| Formula | Symmetry | Method | Absolute ratio of negative- to positive-Grüneisen mode contributions to thermal expansion at 300 K, calculated with r²SCAN [%] | Orientationally averaged coefficient of linear thermal expansion α_L at 300 K from fully quasiharmonic r²SCAN calculations [ppm/°C] | Thermoelastic relaxation strength Δ_TE (r²SCAN, T = 300 K) [parts per thousand] |
|---|---|---|---|---|---|
| monoclinic HfGeH | C2/m, no. 12 | DFT (r2SCAN) | 0.00 | 8.8 | 10.41 |